{"formula": "aqueous conversion of [Ce(C3H2O4)(OH)(H2O)6] (dodecahedral, doublet, ligand bound by 1 carboxyl O) to [Ce(C3H2O4)(OH)(H2O)4] (capped octahedral, doublet, ligand bound by 2 carboxyl O)", "case": "balanced by liquid water; ligand, in any protonation state: malonate", "xc": "PBE0-D3(BJ)/SMD//B3LYP-D4 with no outer waters", "remark": "not checked against measurements", "standard free energy change ΔG° at 25 °C [kJ/mol]": -15.7}
{"formula": "aqueous conversion of [Cu(C10H12N2O8)]²⁻ (distorted octahedral, doublet, ligand bound by 2 amine N and 4 carboxyl O) to [Cu(C10H12N2O8)(H2O)]²⁻ (square pyramidal, doublet, ligand bound by 2 amine N and 2 carboxyl O)", "case": "balanced by liquid water; ligand, in any protonation state: ethylenediaminetetraacetate", "xc": "ωB97M-V/SMD//B3LYP-D4 with no outer waters", "remark": "not checked against measurements", "standard free energy change ΔG° at 25 °C [kJ/mol]": 30.1}
{"formula": "aqueous conversion of [La(C2O4)(H2O)7]⁺ (capped square antiprismatic, singlet, ligand bound by 2 carboxyl O) to [La(C2O4)(H2O)6]⁺ (dodecahedral, singlet, ligand bound by 2 carboxyl O)", "case": "balanced by liquid water; ligand, in any protonation state: oxalate", "xc": "r²SCAN-D4/SMD//B3LYP-D4 with no outer waters", "remark": "not checked against measurements", "standard free energy change ΔG° at 25 °C [kJ/mol]": 2.1}
{"formula": "aqueous conversion of [Ti(C3H6NO3)(OH)3(H2O)] (distorted octahedral, singlet, ligand bound by 1 amine N and 1 carboxyl O, protonated at alcohol O) to [Ti(C3H5NO3)(OH)2(H2O)] (octahedral, singlet, ligand bound by 1 alcohol O, 1 amine N and 1 carboxyl O)", "case": "balanced by liquid water; ligand, in any protonation state: L-serinate", "xc": "PBE0-D3(BJ)/SMD//B3LYP-D4 with no outer waters", "remark": "not checked against measurements", "standard free energy change ΔG° at 25 °C [kJ/mol]": 0.6}
{"formula": "the aqueous conversion of [VOF4(H2O)]⁻ (distorted octahedral, singlet) to [VOF4]⁻ (square pyramidal, singlet)", "case": "balanced by liquid water", "xc": "r²SCAN-D4/SMD//B3LYP-D4 with no outer waters", "remark": "not checked against measurements", "standard free energy change ΔG° at 25 °C [kJ/mol]": -4.6}
{"formula": "aqueous conversion of [MoO2(C4H5O6)(OH)(H2O)] (distorted octahedral, singlet, ligand bound by 1 alcohol OH and 1 carboxyl O, protonated at alcohol O, carboxyl O and coordinated alcohol O) to [MoO2(C4H5O6)(OH)(H2O)] (octahedral, singlet, ligand bound by 1 alcohol O and 1 carboxyl O, protonated at alcohol O and carboxyl O ×2)", "case": "ligand, in any protonation state: L-tartrate", "xc": "r²SCAN-D4/SMD//B3LYP-D4 with no outer waters", "remark": "not checked against measurements", "standard free energy change ΔG° at 25 °C [kJ/mol]": 10.2}
{"formula": "aqueous conversion of [Hf(NO3)(OH)3(H2O)3] (capped octahedral, singlet, ligand bound by 1 O) to [Hf(NO3)(OH)3(H2O)2] (octahedral, singlet, ligand bound by 1 O)", "case": "balanced by liquid water; ligand, in any protonation state: nitrate", "xc": "PBE0-D3(BJ)/SMD//B3LYP-D4 with no outer waters", "remark": "not checked against measurements", "standard free energy change ΔG° at 25 °C [kJ/mol]": -26.0}
{"formula": "aqueous conversion of [Hf(HPO4)(H2PO4)(OH)(H2O)3] (pentagonal bipyramidal, singlet, ligand bound by 3 phosphoryl O, protonated at phosphoryl O ×3) to [Hf(HPO4)(H2PO4)(OH)(H2O)4] (pentagonal bipyramidal, singlet, ligand bound by 2 phosphoryl O, protonated at phosphoryl O ×3)", "case": "balanced by liquid water; ligand, in any protonation state: phosphate", "xc": "ωB97M-V/SMD//B3LYP-D4 with no outer waters", "remark": "not checked against measurements", "standard free energy change ΔG° at 25 °C [kJ/mol]": 27.9}
{"formula": "aqueous conversion of [Zr(H3SiO4)(OH)4(H2O)]⁻ (distorted octahedral, singlet, ligand bound by 1 O, protonated at O ×3) to [Zr(H3SiO4)(OH)4]⁻ (trigonal bipyramidal, singlet, ligand bound by 1 O, protonated at O ×3)", "case": "balanced by liquid water; ligand, in any protonation state: silicate", "xc": "ωB97M-V/SMD//B3LYP-D4 with no outer waters", "remark": "not checked against measurements", "standard free energy change ΔG° at 25 °C [kJ/mol]": 4.9}
{"formula": "aqueous conversion of [Co(C2H3O2)(OH)(H2O)4] (octahedral, quartet, ligand bound by 1 carboxyl O) to [Co(C2H3O2)(OH)(H2O)3] (trigonal bipyramidal, quartet, ligand bound by 1 carboxyl O)", "case": "balanced by liquid water; ligand, in any protonation state: acetate", "xc": "PBE0-D3(BJ)/SMD//B3LYP-D4 with no outer waters", "remark": "not checked against measurements", "standard free energy change ΔG° at 25 °C [kJ/mol]": -6.6}
{"formula": "aqueous conversion of [Co(C2H3O2)(H2O)5]⁺ (octahedral, quartet, ligand bound by 1 carboxyl O) to [Co(C2H3O2)(H2O)4]⁺ (octahedral, quartet, ligand bound by 2 carboxyl O)", "case": "balanced by liquid water; ligand, in any protonation state: acetate", "xc": "PBE0-D3(BJ)/SMD//B3LYP-D4 with no outer waters", "remark": "not checked against measurements", "standard free energy change ΔG° at 25 °C [kJ/mol]": 1.8}
{"formula": "aqueous conversion of [Fe(C2H8NO)2(OH)2(H2O)2]³⁺ (octahedral, sextet, ligand bound by 2 alcohol OH, protonated at amine N ×2 and coordinated alcohol O ×2) to [Fe(C2H7NO)(C2H8NO)(OH)(H2O)3]³⁺ (octahedral, sextet, ligand bound by 1 alcohol O and 1 alcohol OH, protonated at amine N ×2 and coordinated alcohol O)", "case": "balanced by liquid water; ligand, in any protonation state: ethanolamine", "xc": "ωB97M-V/SMD//B3LYP-D4 with no outer waters", "remark": "not checked against measurements", "standard free energy change ΔG° at 25 °C [kJ/mol]": -1.6}
{"formula": "aqueous conversion of [ZnF2(H2O)4] (octahedral, singlet) to [ZnF2(H2O)2] (tetrahedral, singlet)", "case": "balanced by liquid water", "xc": "PBE0-D3(BJ)/SMD//B3LYP-D4 with no outer waters", "remark": "not checked against measurements", "standard free energy change ΔG° at 25 °C [kJ/mol]": -14.0}
{"formula": "aqueous conversion of [Co(OH)4(H2O)2]⁻ (octahedral, singlet) to [Co(OH)4]⁻ (tetrahedral, quintet)", "case": "balanced by liquid water", "xc": "ωB97M-V/SMD//B3LYP-D4 with no outer waters", "remark": "not checked against measurements", "standard free energy change ΔG° at 25 °C [kJ/mol]": -40.1}
{"formula": "aqueous conversion of [Hf(C3H2O4)(OH)2(H2O)3] (distorted pentagonal bipyramidal, singlet, ligand bound by 2 carboxyl O) to [Hf(C3H3O4)(OH)3(H2O)2] (octahedral, singlet, ligand bound by 1 carboxyl O, protonated at carboxyl O)", "case": "balanced by liquid water; ligand, in any protonation state: malonate", "xc": "r²SCAN-D4/SMD//B3LYP-D4 with no outer waters", "remark": "not checked against measurements", "standard free energy change ΔG° at 25 °C [kJ/mol]": 13.1}
{"formula": "aqueous conversion of [Hf(C3H4O3)(OH)2(H2O)3] (pentagonal bipyramidal, singlet, ligand bound by 1 alcohol O and 1 carboxyl O) to [Hf(C3H5O3)(OH)3(H2O)2] (capped octahedral, singlet, ligand bound by 1 alcohol OH and 1 carboxyl O, protonated at coordinated alcohol O)", "case": "balanced by liquid water; ligand, in any protonation state: L-lactate", "xc": "ωB97M-V/SMD//B3LYP-D4 with 12 explicit outer waters and a learned potential's vibrations", "remark": "not checked against measurements; unsure by about 10 kJ/mol", "standard free energy change ΔG° at 25 °C [kJ/mol]": 11.0}
{"formula": "the aqueous conversion of [MnCl2(H2O)4] (octahedral, sextet) to [MnCl2(H2O)2] (tetrahedral, sextet)", "case": "balanced by liquid water", "xc": "ωB97M-V/SMD//B3LYP-D4 with no outer waters", "remark": "not checked against measurements", "standard free energy change ΔG° at 25 °C [kJ/mol]": 5.5}
{"formula": "aqueous conversion of [Co(C2H6O2)(H2O)4]²⁺ (octahedral, quartet, ligand bound by 2 alcohol OH, protonated at coordinated alcohol O ×2) to [Co(C2H6O2)(H2O)5]²⁺ (octahedral, quartet, ligand bound by 1 alcohol OH, protonated at alcohol O and coordinated alcohol O)", "case": "balanced by liquid water; ligand, in any protonation state: ethylene glycol", "xc": "ωB97M-V/SMD//B3LYP-D4 with no outer waters", "remark": "not checked against measurements", "standard free energy change ΔG° at 25 °C [kJ/mol]": 8.1}
{"formula": "aqueous conversion of [Ge(C2O4)2(H2O)2] (octahedral, singlet, ligand bound by 4 carboxyl O) to [Ge(C2HO4)(C2O4)(OH)(H2O)2] (octahedral, singlet, ligand bound by 3 carboxyl O, protonated at carboxyl O)", "case": "balanced by liquid water; ligand, in any protonation state: oxalate", "xc": "ωB97M-V/SMD//B3LYP-D4 with no outer waters", "remark": "not checked against measurements", "standard free energy change ΔG° at 25 °C [kJ/mol]": 21.1}
{"formula": "aqueous conversion of [TaCl2(OH)3(H2O)] (octahedral, singlet) to [TaOCl2(OH)(H2O)2] (octahedral, singlet)", "case": "balanced by liquid water", "xc": "LC-ωPBE-D3(BJ)/SMD//B3LYP-D4 with no outer waters", "remark": "not checked against measurements", "standard free energy change ΔG° at 25 °C [kJ/mol]": 11.5}
{"formula": "aqueous conversion of [CoF2(OH)(H2O)3] (octahedral, singlet) to [CoF2(OH)(H2O)3] (octahedral, quintet)", "xc": "PBE0-D3(BJ)/SMD//B3LYP-D4 with no outer waters", "remark": "not checked against measurements; a closed shell was kept, though an open one is lower", "standard free energy change ΔG° at 25 °C [kJ/mol]": -44.0}
{"formula": "the aqueous conversion of [Al(OH)3(H2O)2] (trigonal bipyramidal, singlet) to [Al(OH)3(H2O)] (tetrahedral, singlet)", "case": "balanced by liquid water", "xc": "r²SCAN-D4/SMD//B3LYP-D4 with no outer waters", "remark": "not checked against measurements", "standard free energy change ΔG° at 25 °C [kJ/mol]": -1.0}
{"formula": "aqueous conversion of [Ru(C5H10NO2S)(H2O)3]²⁺ (octahedral, doublet, ligand bound by 1 amine N, 1 carboxyl O and 1 thioether S) to [Ru(C5H11NO2S)(OH)(H2O)3]²⁺ (octahedral, doublet, ligand bound by 1 amine N and 1 thioether S, protonated at carboxyl O)", "case": "balanced by liquid water; ligand, in any protonation state: L-methioninate", "xc": "PBE0-D3(BJ)/SMD//B3LYP-D4 with no outer waters", "remark": "not checked against measurements", "standard free energy change ΔG° at 25 °C [kJ/mol]": 32.8}
{"formula": "the aqueous conversion of [Co(H2P2O7)(H2O)4] (octahedral, quartet, ligand bound by 2 phosphoryl O, protonated at phosphoryl O ×2) to [Co(H2P2O7)(H2O)5] (octahedral, quartet, ligand bound by 1 phosphoryl O, protonated at phosphoryl O ×2)", "case": "balanced by liquid water; ligand, in any protonation state: pyrophosphate", "xc": "LC-ωPBE-D3(BJ)/SMD//B3LYP-D4 with no outer waters", "remark": "not checked against measurements", "standard free energy change ΔG° at 25 °C [kJ/mol]": 12.0}